Computed values

Q: What does B3PW91 give for K4AgAuBr10 in P4mm (remark: doubtful: it includes the strain energy of another functional's geometry)?
A: The energy of mixing from K2AgBr5 and K2AuBr5 in the I4mm structure is 0.251 meV/atom.